Calculated properties

We ran HSE06 on BeSiO3 (space group R-3c) and found that its calculated band gap is 8.2 eV. When VF2 (space group P-3m1) (scheme: MBD-FI, parts: layers) is calculated with HSE06+MBD-FI (on r2SCAN+U+rVV10's structures, with its gain from restacking), the exfoliation energy in HSE06+MBD-FI is 17.4 meV/Å². When AcGaO3 (space group R-3c) is calculated with r2SCANh, the net moment is 0.0 μB per atom. When TaVRe2 (space group Fm-3m) is calculated with r2SCAN, from the optical spectrum, the plasma energy of the free electrons is 3.79 eV. We ran r²SCAN on a Ta3B2(2 0 1) slab (space group P4/mbm) and found that its work function is 4.5 eV. We ran r²SCAN on AcInBiSb (space group P21/m) and found that its density is 8.45 g/cm³, its energy above competing phases is 39 meV/atom, its cohesive energy is 3.45 eV/atom and its states at Fermi level is 0.24 per eV per atom. When CuSi2P3 (space group Cmc2_1) is calculated with HSEsol, the electronic permittivity is 11.10, the lowest optical vibration at Γ is 88 cm⁻¹ and the highest vibration at Γ, with the longitudinal shift is 558 cm⁻¹. We ran r²SCAN on SrAlGeO3(BO3) (space group R-3) and found that its shear modulus is 62 GPa and its Young's modulus is 161 GPa. We ran r²SCAN on BaSnGe (space group P2_12_12_1) and found that its density is 5.36 g/cm³, its energy above competing phases is 44 meV/atom and its cohesive energy is 3.66 eV/atom. We ran r2SCAN+D4 on Bi2CdS4 (space group R-3m) and found that its calculated band gap is 1.3 eV. When MgAs2Se4 (space group C2/m) is calculated with r²SCAN, the volume is 26 Å³ per atom. We ran r²SCAN on a LuNiC2(2 2 -1) slab (space group Cm) (spin-restricted) and found that its surface energy is 1.8 J/m². When wurtzite zinc oxide (space group P6_3mc) is calculated with r2SCAN, at 0 K, by one route, the spontaneous polarisation is 84.7 μC/cm². When TlScZr2Se6 (space group R-3) (start: r²SCAN, carriers: electrons) is calculated with G₀W₀@r2SCAN, with spin-orbit coupling where it matters, averaged at 300 K, over all directions, the mean electron mass by G0W0 is 0.61 mₑ. When Li2LuYFe2H12 (space group I-42d) is calculated with r²SCAN, the volume is 8 Å³ per atom. When Cs2In2O3 (space group R32) is calculated with r2SCAN+rVV10, the volume is 22 Å³ per atom. When GaSbTe (space group Pnma) (temperature: 300) is calculated with Boltzmann equation in r2SCAN, the mean lattice thermal conductivity at 300 K by the Boltzmann equation in r2SCAN is 5.15 W/(m K), the lattice thermal conductivity in its worst direction at 300 K by the Boltzmann equation in r2SCAN is 2.07 W/(m K), the ratio of the best direction's lattice thermal conductivity to the worst's at 300 K by the Boltzmann equation in r2SCAN is 4.63, the mean width of the phonons, as a share of their frequency, at 300 K by the Boltzmann equation in r2SCAN is 0.71 % and the share of the lattice thermal conductivity that is tunnelling between modes at 300 K by the Boltzmann equation in r2SCAN is 0.74 %. When Zr6AsS4 (space group P-62m) is calculated with r²SCAN, the energy of formation is -1.4 eV per atom. We ran r²SCAN on MnNiSn (space group Cmcm) and found that its bulk modulus is 119 GPa. When MgInGaTe2Se2 (space group C2) is calculated with r²SCAN, the bulk modulus is 31 GPa. When a Ti2Pt2AlSb(1 0 0) slab (space group I-42d) is calculated with PBEsol, the surface energy is 2.0 J/m². We ran an optimally tuned hybrid (PBE-based) on Bi2MgTiO6 (space group P21/c) and found that its tuned share of exact exchange at short range is 18.7 % and its spread of the Wannier function that it's tuned on is 1.92 Å². When the (0001) surface of CsAcS2 (space group R-3m) is calculated with r2SCAN+rVV10, the surface energy is 0.5 J/m². When a LaCu4P3(1 1 3) slab (space group P4/nmm) is calculated with r²SCAN, the work function is 4.0 eV.